Calculated properties

Within binary-encounter-Bethe (BEB) theory on Hartree-Fock orbitals with an ωB97M-V threshold, gaseous P(SMe)3 (name: tris(methanethiolato)phosphine) (remark: not checked against measurements) is found to have a 10 eV total electron ionisation (EI) cross-section of 0.581 Å², a 12 eV total electron ionisation (EI) cross-section of 2.04 Å², a 15 eV total electron ionisation (EI) cross-section of 4.85 Å², a 20 eV total electron ionisation (EI) cross-section of 10.1 Å², a 30 eV total electron ionisation (EI) cross-section of 17.2 Å² and a 50 eV total electron ionisation (EI) cross-section of 22.4 Å².
the aqueous conversion of [Ce(C2H4NO2)3(H2O)3] (capped square antiprismatic, doublet, ligand bound by 3 amine N and 3 carboxyl O) to [Ce(C2H4NO2)3(H2O)2] (dodecahedral, doublet, ligand bound by 3 amine N and 3 carboxyl O) (balanced by liquid water; ligand, in any protonation state: glycinate) was studied in ωB97M-V/SMD//B3LYP-D4 with 12 explicit outer waters and a learned potential's vibrations (remark: not checked against measurements; unsure by about 10 kJ/mol), where its ΔG°(25 °C) equals 11.0 kJ mol⁻¹.
Within DFT-r2SCAN, S diffusion along the coincidence interface of Cu(111) with Ta-terminated trigonal Ta2N(0001) (near-coincidence 13:9 cell, rotated through 13.9°, Ta2N layer under -1.2% and -1.2% in-plane strain) (remark: this method missed its lab check; an idealized interface) is found to have an Em of the S–vacancy complex on Cu sites, ∥ [-101] of 1.71 eV and an Em of the S–vacancy complex on Cu sites, ∥ [1-21] of 1.71 eV.
Within RPBE//rev-vdW-DF2, the reaction Cu(acac)2* → Cu(acac)* + acac* on Al-terminated θ-CuAl2(001) precovered with 1.6 CH3CH(CH2)CH3 per nm² (1.83 nm² cell, acac: acetylacetonate) (remark: the surface itself rearranges; counts from the reactant's rearranged layer; the clean surface's value is doubtful; it binds differently on the clean surface) is found to have a ΔETS relative to the clean surface (gas-phase reference for both) of -0.09 eV.
ZrCl4 adsorbed on Si(111), with one OH on each top Si atom (coverage 0.87 per nm², reacted: split into ZrCl3 (on O) and Cl (unbound), 1 Zr-Cl bond opened) was studied in RPBE-D3//r2SCAN+rVV10 (remark: not checked against measurements; an idealized termination; other products may be lower), where its ΔE_ads, reactive, from the gas phase (exothermic < 0) equals -1.08 eV.
A Cl atom (bonded to Ga of the surface) of reacted Si2Cl6 (split into Cl5Si2 (on As) and Cl (on Ga)) on clean GaAs(110) surface (coverage = 0.74/nm2) was studied in HSE06 ΔSCF on r2SCAN+rVV10 geometries (remark: its lab check passed, but had no case like this; other products may be lower), where its EB(Cl 2p3/2) (adsorbate-free surface E_vac = 0, calibrated to one experimental line) equals 202.86 eV.
the reaction Al(CH3CH(CH2)CH3)3* → Al(CH3CH(CH2)CH3)2* + CH3CH(CH2)CH3* on Al/Ni-terminated NiAl(110) precovered with 1.2 iPr-amd per nm² (1.64 nm² cell, iPr-amd: N,N'-diisopropylacetamidinate) was studied in RPBE//rev-vdW-DF2 (remark: getting through the layer probably has a higher barrier; it binds differently on the clean surface), where its ΔETS relative to the clean surface (gas-phase reference for both) equals 2.07 eV.
The band of the antisymmetric Si-H stretch of SiH3 bonded to Ge (2 modes per cell) at the reacting site after the step SiH4(g) → SiH3* + H* (at two bonded surface atoms (bare Ge and bare Ge)) on otherwise H-covered Ge(110) (1.4 nm² cell) was studied in r2SCAN+rVV10 (remark: not checked against measurements; the product may have lower forms), where its IIR per cell (E ⊥ surface) equals 0.0 km/mol.